With r²SCAN, we obtain for an O atom (bonded to 1 In and 2 Ga; 3.50 Å from the defect) at an O vacancy holding two H (charge 0; as two H on metals; the missing O was bonded to 1 In, 1 Ga and 2 Zn; nearest metals Ga at 1.9 Å, Zn at 2.2 Å, In at 2.4 Å, Zn at 2.5 Å and Ga at 3.5 Å) in a-InGaZnO₄ (cooling rate 3 K/ps) (remark: such values missed their lab check; a learned potential made the glass) a C_Q(¹⁷O) of 4.36 MHz and an EFG tensor asymmetry of 0.21. With HSE06 on r2SCAN geometries, we obtain for an O atom (bonded to 4 In; 2.96 Å from the defect) at interstitial H (charge +1; as a hydroxyl; nearest metals Zn at 2.3 Å, In at 2.6 Å, In at 2.7 Å, In at 2.9 Å and In at 2.9 Å) in amorphous In-Ga-Zn oxide (In:Ga:Zn = 2:1:1) (remark: such values missed their lab check; a learned potential made the glass) a C_Q(¹⁷O) of -2.80 MHz.